Computed values

Compound & Symmetry & Case & Method & Remark & Result \\
\hline
Al8SbAs7 & F-43m & Te on Sb's site, an ordered alloy & DD-RSH-CAM + a hydrogenic model with r²SCAN's band mass & this method missed its lab check & transition level above valence band (+1/0) 1.75 eV; transition level below conduction band (+1/0) 0.03 eV \\
wurtzite GaN & P63mc & La on Ga's site, charge +1, 1 unpaired electron, no free-carrier scattering, averaged over directions & r²SCAN + T-matrix and Boltzmann transport & this method missed its lab check on dopants that give free carriers; the defect's scattering is probably a little low; leaves out scattering by the defect's spin or reorientation; rough, as its electronic state depends on the k-points; sensitive to a small gap between the defect's levels & lattice thermal conductivity at 300 K (1e17 defects/cm³) 238 W/(m K); lattice thermal conductivity at 300 K (1e18 defects/cm³) 222 W/(m K); lattice thermal conductivity at 300 K (1e19 defects/cm³) 164 W/(m K); lattice thermal conductivity at 300 K (1e20 defects/cm³) 67.9 W/(m K) \\
CH$_{2}$CHC* → CHCHC* + H* step on the (001) face of Al/Cu-terminated η2-CuAl, indexed with b < c < a & - & - & harmonic transition-state theory on r²SCAN+rVV10//rev-vdW-DF2 & the same calculation in rev-vdW-DF2 missed its lab check on barriers & log10 of the forward rate constant in s⁻¹ (200 °C) -0.2; log10 of the forward rate constant in s⁻¹ (300 °C) 2.2; log10 of the forward rate constant in s⁻¹ (400 °C) 3.8; log10 of the backward rate constant in s⁻¹ (300 °C, per site at unit coverages) 6.5 \\
Mo-substituted RuAl(110) (one Al replaced in the terminating Al/Ru plane) & - & - & rev-vdW-DF2 & - & height of Mo above the clean surface's top atoms -0.05 Å; displacement of Mo from the lattice site 0.05 Å; distance from Mo to the nearest Ru 2.53 Å; distance from Mo to the nearest Al 2.98 Å; Bader charge of Mo 0.60 e; largest displacement of a host atom 0.10 Å \\